Simulation summary

A V_Nb[0] center (site 2 of 2) in MgZrNb₂O₈ (No. 3) (48-atom cell, from the pure elements) was studied in vdW-DF-C09 (remark: doubtful: it includes the strain energy of another functional's geometry), where its E_form equals 17.81 eV. Within PBEsol, a neutral B-on-As antisite in Ta3B2As (P63/mmc) (36-atom cell, from the pure elements) is found to have an E_form of 1.71 eV. Within HSE06, a V_Ga[0] center (site 3 of 3) in Mg₆InGa₅ (No. 12) (24-atom cell, from the pure elements) (remark: doubtful: it includes the strain energy of another functional's geometry) is found to have an E_form of 0.80 eV. A neutral Ag-on-In antisite (next to 3 Ag and 6 In) in Au3Ag3In2 (P3m1) (32-atom cell, from the pure elements) was studied in r2SCAN (remark: doubtful), where its E_form equals -0.49 eV. Within PBEsol, a neutral H interstitial in Mg2TaPd9 (P4/mmm) (24-atom cell, from the pure elements) is found to have an E_form of -0.75 eV. Within PET-OMAD-S (machine-learned potential), a V_Zr[0] center in Hf₆Zr₂N (No. 225) (36-atom cell, from the pure elements) is found to have an E_form of 2.36 eV. Within HSE06+D3(BJ), a Ta_Nb[0] center (site 2 of 2) in TaNb₂MoS₈ (No. 8) (24-atom cell, from the pure elements) (remark: doubtful: it includes the strain energy of another functional's geometry) is found to have an E_form of -0.08 eV. Within MACE-MPA-0 (machine-learned potential), a V_Ba[0] center (site 3 of 3) in Ba₅LaO₆ (No. 12) (36-atom cell, from the pure elements) is found to have an E_form of 1.02 eV. Within PBEsol, a V_O[0] center in Y₃AlO (No. 221) (40-atom cell, from the pure elements) is found to have an E_form of 6.78 eV. Within PBEsol, a Hf_Sn[0] center (site 1 of 2) in a sheet of HfNbSn₂S₈ (36-atom cell, from the pure elements) is found to have an E_form of -3.28 eV. Within PET-OMat-S+D3(BJ) (machine-learned potential), an Al_As[0] center (site 6 of 7) in ordered Ga₀.₃₇₅Al₀.₆₂₅As₀.₈₇₅Sb₀.₁₂₅ (No. 8) (32-atom cell, from the pure elements) is found to have an E_form of 3.48 eV. Within PET-OMAD-S (machine-learned potential), a Hᵢ[0] center in Zr₃B₄ (No. 71) (35-atom cell, B-rich) is found to have an E_form of -0.62 eV. Within optB88-vdW, a Siᵢ[0] center in SnSi₁₃ (No. 119) (28-atom cell, Sn-rich) (remark: doubtful: it includes the strain energy of another functional's geometry) is found to have an E_form of 3.63 eV. A V_Al[0] center (2-fold site) in BaPd₂Al₉ (No. 191) (24-atom cell, from the pure elements) was studied in r2SCAN, where its E_form equals 0.19 eV. A V_Sn[0] center in La₄SnSbSe₂ (No. 10) (32-atom cell, from the pure elements) was studied in LDA (remark: doubtful: it includes the strain energy of another functional's geometry), where its E_form equals 2.61 eV. Within PBEsol, a Ta_Ni[0] center (12-fold site) in TaNi₇As₂ (No. 139) (50-atom cell, from the pure elements) is found to have an E_form of 1.12 eV. A neutral Cu vacancy in Sc2CuGa2 (P4/mbm) (30-atom cell, from the pure elements) was studied in PBEsol, where its E_form equals 1.64 eV. A Gaᵢ[0] center in ordered In₀.₈₇₅Ga₀.₁₂₅Te (No. 5) (32-atom cell, from the pure elements) was studied in SOGGA11 (remark: doubtful: it includes the strain energy of another functional's geometry), where its E_form equals 1.22 eV. A neutral Ti vacancy (site 3 of 3) in TaTi5O12 (C2/m) (36-atom cell, from the pure elements) was studied in PBEsol, where its E_form equals 9.46 eV. Within r2SCAN, a neutral In vacancy in CaIn2Ga2 (I4/mmm) (25-atom cell, from the pure elements) is found to have an E_form of 0.40 eV. Within r2SCAN, an Al_Ga[0] center (site 3 of 4) in ordered Ga₀.₅Al₀.₅P₀.₈₇₅As₀.₁₂₅ (No. 160) (48-atom cell, from the pure elements) is found to have an E_form of -0.45 eV. A V_Cu[0] center (next to 12 Cu) in Cu₇Zn (No. 225) (32-atom cell, Cu-rich) was studied in r2SCAN+D3(BJ)-ATM, where its E_form equals 1.21 eV. A Nb_Ti[0] center in TiNbFe₄ (No. 216) (24-atom cell, from the pure elements) was studied in PBEsol, where its E_form equals 0.44 eV. A neutral Zn vacancy in HfNbZn2 (P4/mmm) (32-atom cell, from the pure elements) was studied in r2SCAN+D3(BJ)-ATM+SOC, where its E_form equals 2.45 eV.